Computed values

Compound, Space group, Method, Result
AuInS2, I-42m, r²SCAN + spin-orbit coupling, VB spin splitting 150 meV; conduction-band spin splitting 0.00 meV
monoclinic C18H12CuN2O2, "P2_1/c, no. 14", r²SCAN+rVV10, effective density of states in the valence band at 300 K 4.4e+20 cm⁻³; separation of the two highest valence bands in the VBM spin channel 0.00 eV; energy spacing ΔE between the α- and β-spin valence-band tops 0.05 eV
FrPH4, Cmcm, r2SCAN, formation enthalpy -0.21 eV per atom
rhombohedral AmLa2, "R-3m, no. 166", r2SCAN, Drude plasma frequency 2.92 eV; root-mean-square Fermi velocity 3.69 ×10⁵ m/s; figure of merit ρ_0λ 22.9 ×10⁻¹⁶ Ω m²; minimum plasma frequency 2.90 eV; Drude plasma energy (maximum over directions) 2.96 eV; electrical resistivity times electron mean free path (ρ·λ) for transport along the best axis 22.5 ×10⁻¹⁶ Ω m²
orthorhombic InCs2As, "Amm2, no. 38", r²SCAN+rVV10, In–As nearest-neighbor distance 2.70 Å; Cs–As nearest-neighbor distance 3.74 Å
Ca2Zn2Al3, C2/m, r2SCAN, mean Bader basin volume V_Bader of Ca 14.7 Å3; mean Bader basin volume V_Bader of Zn 25.5 Å3; mean Bader basin volume V_Bader of Al 21.3 Å3
CaCu2Al, R-3m, r2SCAN, formation enthalpy -0.28 eV per atom
C2H6N2S, P-1, r²SCAN + spin-orbit coupling, VB spin splitting 0.00 meV; α (VB spin splitting) 0.00 eV Å; conduction-band spin splitting 0.00 meV; k-linear conduction-band spin-splitting coefficient 0.00 eV Å